compound & symmetry & case & method & remark & result \\
\hline
calcite-type vanadium borate & - & biaxial ε$_{∥}$ = +1%, (0001) plane & MACE-MPA-0 (machine-learned potential) & - & ΔE vs. the undeformed cell 2.421 meV atom⁻¹; mean biaxial stress (tension positive) 4.104 GPa \\
WMoS4 & P-6m2 & +2% biaxial strain in the (0001) plane & PBE+D3(BJ) & - & ΔE vs. the undeformed cell 11.65 meV atom⁻¹; mean biaxial stress (tension positive) 5.441 GPa \\
ordered Ge$_{0.6}$Si$_{0.4}$ & #160 & biaxial ε$_{∥}$ = -1.5%, (100) plane & SevenNet-l3i5 (machine-learned potential) & - & ΔE vs. the undeformed cell 4.536 meV atom⁻¹; mean biaxial stress (tension positive) -2.215 GPa \\
ordered TiNiGe$_{0.5}$Si$_{0.5}$ & #11 & +1% (010) biaxial strain, out-of-plane dimension fixed & r2SCAN & - & ΔE vs. the undeformed cell 3.150 meV atom⁻¹; mean biaxial stress (tension positive) 3.861 GPa \\
Bi$_{3}$SbTe$_{6}$ & #6 & biaxial ε$_{∥}$ = +3%, (001) plane & PBEsol+D3(BJ) & doubtful: it includes the strain energy of another functional's geometry & ΔE vs. the undeformed cell 20.33 meV atom⁻¹ \\
scandium indium nitride Sc$_{6}$InN$_{7}$ & #166 & uniaxial strain ∥ [11$\bar{2}$0]: -2% & PBEsol & - & ΔE vs. the undeformed cell 5.753 meV atom⁻¹; stress along the uniaxial loading direction (positive for tension) -7.978 GPa \\
MnPt2CoB2 & Cm & +3.6% biaxial strain in the (001) plane & SevenNet-l3i5 (machine-learned potential) & - & ΔE vs. the undeformed cell 25.44 meV atom⁻¹; mean biaxial stress (tension positive) 9.346 GPa \\
CoAl (cobalt aluminide) & #198 & +4.5% (111) biaxial strain, out-of-plane dimension fixed & EAM (force field) & - & ΔE vs. the undeformed cell 49.01 meV atom⁻¹; mean biaxial stress (tension positive) 14.68 GPa \\